Calculations on Cl in an interstitial position in AlCNb₃ (Cmcm, orthorhombic) with r²SCAN (remark: with one C atom pushed out of its site) yield a relaxation volume Ω_rel of an interstitial chlorine atom of 16.2 Å³. Calculations on interstitial Cl in Sc5SiS4 (I4/m) with r²SCAN yield a relaxation volume Ω_rel of an interstitial chlorine atom of 32.3 Å³ and a Cl-induced change in net cell magnetic moment (one atom added) of 0.00 μB. With r2SCAN+rVV10, we obtain for Cl in an interstitial position in Ba₂P₃Zn₂ (C2/m, monoclinic) a relaxation volume Ω_rel of an interstitial chlorine atom of 53.8 Å³ and a Cl-induced change in net cell magnetic moment (one atom added) of 0.00 μB. With r²SCAN, we obtain for Cl in an interstitial position in Cs₂K₂O₅Te (P4₂/mnm, tetragonal) a relaxation volume Ω_rel of an interstitial chlorine atom of 31.3 Å³ and a Cl-induced change in net cell magnetic moment (one atom added) of 0.96 μB. With r²SCAN, we obtain for interstitial Cl in wolframite-type ScNbO4 (P2/c) a relaxation volume Ω_rel of an interstitial chlorine atom of 9.8 Å³ and a Cl-induced change in net cell magnetic moment (one atom added) of 1 μB. With r²SCAN, we obtain for Cl in an interstitial position in N₆Y₅Zr (C2/m, monoclinic) (remark: with one N atom pushed out of its site) a relaxation volume Ω_rel of an interstitial chlorine atom of 21.2 Å³. Calculations on interstitial Cl in ScHf3N4 (Pm-3m) with r²SCAN (remark: with one N atom pushed out of its site) yield a relaxation volume Ω_rel of an interstitial chlorine atom of 24.3 Å³. With r²SCAN, we obtain for Cl in an interstitial position in Cu₄Pd₁₅Sc (P4/mmm, tetragonal) a relaxation volume Ω_rel of an interstitial chlorine atom of 23.9 Å³ and a Cl-induced change in net cell magnetic moment (one atom added) of 0.00 μB. Calculations on Cl in an interstitial position in Ga₅Gd₃O₁₂ (Ia3̄d, cubic) with r²SCAN (remark: with one O atom pushed out of its site) yield a relaxation volume Ω_rel of an interstitial chlorine atom of 21.2 Å³. With r²SCAN, we obtain for Cl in an interstitial position in C₆Ti₅V (C2/m, monoclinic) (remark: with one C atom pushed out of its site) a relaxation volume Ω_rel of an interstitial chlorine atom of 18.2 Å³. With r²SCAN, we obtain for Cl in an interstitial position in O₉Sr₃W₂ (C2/c, monoclinic) a relaxation volume Ω_rel of an interstitial chlorine atom of 84.2 Å³ and a Cl-induced change in net cell magnetic moment (one atom added) of 1 μB.